DFT results

Crystal, Case, Method, Remark, "Initial-state Ga 2p binding-energy shift caused by the defect (one atom 3.0 Å from the defect's centre, the 2nd highest in value of 3 sorts there) [eV]", "Initial-state Ga 2p binding-energy shift caused by the defect (one atom 3.0 Å from the defect's centre, the highest in value of 3 sorts there) [eV]", "Initial-state Ga 2p binding-energy shift caused by the defect (mean over 3 atoms 3.2 Å from the defect's centre, the lower in value of 2 sorts there) [eV]", "Initial-state Ga 2p binding-energy shift caused by the defect (one atom 3.2 Å from the defect's centre, the higher in value of 2 sorts there) [eV]", Initial-state Ga 2p binding-energy shift caused by the defect (mean over 2 atoms 3.3 Å from the defect's centre) [eV], Initial-state O 1s binding-energy shift caused by the defect (one atom 3.3 Å from the defect's centre) [eV]
Al2SiO5 on GaN(0001), "Ga dangling bond (backed by three N) (charge +1; 1.2 Å into the GaN from the interface at the Ga face (0001) of GaN; nearest its centre are Ga at 0.0 Å, N at 1.9 Å and N at 1.9 Å) in a stack", PBEsol on HSE06 geometries, atoms' shifts narrowly missed their lab check; one small model of the interface, 0.59, 0.68, 0.41, 0.45, 0.41, 0.76